DFT results

* MoP4Ta2V (space group #6): PBE d_min(P–first shell) 2.413 Å, d_max from P to its first coordination shell 2.969 Å
* Ga3NP2 (space group #9): PBE d_min(P–first shell) 2.343 Å, d_max from P to its first coordination shell 2.411 Å
* Ga2NP (space group #8): PBEsol d_min(P–first shell) 2.273 Å, d_max from P to its first coordination shell 2.407 Å
* InP3O9 (space group Cc): PBE d_min(P–first shell) 1.493 Å, d_max from P to its first coordination shell 1.613 Å